compound & symmetry & case & method & remark & result & observed \\
\hline
Ga$_{3}$Zn$_{2}$Ca & P6/mmm, hexagonal & substitutional aluminum impurity at the zinc site, 1 in 12 & r2SCAN meta-GGA & - & lattice parameter a 5.599 Å; cell parameter along the c axis 4.135 Å; doped-site bond distance d$_{avg}$, averaged over the 6 nearest neighbours 2.640 Å; per-atom volume change ΔV/V$_{0}$ 0.534 % & - \\
Al$_{3}$In$_{2}$P$_{3}$S$_{3}$ & Pmm2, orthorhombic & - & DFT (PBEsol) & - & v$_{t}$ (polycrystal) 2.670 km s⁻¹; θ$_{D}$ from the mean sound velocity 311.9 K & - \\
Mo$_{7}$Ti & P4/mmm, tetragonal & - & HSE12s & - & mean density of states in a window of roughly ±0.4 eV centred on E$_{F}$ 0.435 states/eV per atom & - \\
In3Te & R-3m & (11-20) surface, 6.2 Å film & HSE06 hybrid DFT & doubtful & mean density of states in a window of roughly ±0.2 eV centred on E$_{F}$ 0.218 states/eV per atom & - \\
WNbS$_{3}$Se & - & freestanding sheet & HISS & - & mean density of states in a window of roughly ±0.4 eV centred on E$_{F}$ 0.266 states/eV per atom & - \\
SnGeSSe & Pmmn, orthorhombic & (100) surface plane, 8.0 Å film & HISS & - & conduction band minimum below the vacuum level 3.7 eV & - \\
LiYPo2 & R-3m & - & rev-vdW-DF2 & doubtful: it includes the strain energy of another functional's geometry & formation enthalpy -1.1 eV atom⁻¹ & - \\
Cu$_{2}$Ir$_{2}$SO$_{5}$ & Cm, monoclinic & - & r2SCAN meta-GGA & - & ρ 8.265 g/cc; mean NN distance 1.972 Å; lattice parameter a 5.414 Å; b lattice parameter 8.577 Å; cell parameter along the c axis 5.919 Å; β (conventional cell) 114.3 deg & - \\
tetragonal TiBaO$_{3}$ & P4mm, tetragonal & substitutional hafnium impurity at the titanium site, 25% Hf & HSE06 hybrid DFT & - & theoretical max. energy gap near E$_{F}$ 3.608 eV; theoretical HOMO-LUMO gap 3.608 eV & undoped TiBaO3 (tetragonal, P4mm): band gap = 3.3 eV \\
Ni$_{3}$Ta & R-3m, rhombohedral & (0001) surface plane, 19.2 Å film & HSE06 hybrid DFT & - & workfunction 5.0 eV & - \\
TaSi2 & P3112 & Be substituting for Si, 1 in 18 & HSE06 hybrid DFT & - & mean density of states in a window of roughly ±0.4 eV centred on E$_{F}$ 0.225 states/eV per atom & - \\
AuLiH$_{2}$ & R-3m, rhombohedral & - & mBEEF & doubtful: it includes the strain energy of another functional's geometry & formation enthalpy -0.3 eV atom⁻¹ & - \\